[HSE06] zinc blende GaP, gallium vacancies, charge -3 (remark: from a small supercell, whose images affect the defect strongly; a lower structure may have been missed; this charge state may not be the stable one): d(vac–P) for the 4 P atoms closest to the vacancy = 2.16 angstrom
[PBEsol] zinc-blende AlP (F-43m), vacancy on Al's site, charge -3 (remark: a lower structure may have been missed; this charge state may not be the stable one): d(vac–P) for the 4 P atoms closest to the vacancy = 2.17 angstrom